Calculated properties

We ran HSE06 ΔSCF on r2SCAN+rVV10 geometries on a Zr atom (in C9H17N2Zr; bonded to 2 N and 5 C, and to 2 O of the surface) of the adsorbed product of the step O-H* + ZrCp(NMe2)3 → O-Zr(C5H5)(NMe2)2* + HNMe2 on hydroxylated monoclinic ZrO2(-111), with 4.5 bridging OH per nm² (coverage 0.75 per nm²) (remark: its lab check passed, but had no case like this; the product may have lower forms; less sure for a transition metal in a compound) and found that its core-level Zr 3d5/2 binding-energy shift (relative to the substrate's own line) is -0.49 eV.